Compound & System & Functional & Remark & Reflected Xe kinetic energy [eV] & Energy ratio E1/E0 of the scattered Xe projectile [%] & Angle of reflection θr of Xe relative to the normal [°] & Change in flight direction of the Xe projectile on reflection [°] \\
\hline
bare Pt(111) & one impact of a neutral 4 eV Xe atom, incident at 45° from the normal, on a line that passes 1.72 Å from Pt at the top and 1.99 Å from Pt at the top, slab at 0 K & r2SCAN molecular dynamics & not checked against measurements; one trajectory, not a mean & 2.70 & 67.5 & 61 & 74 \\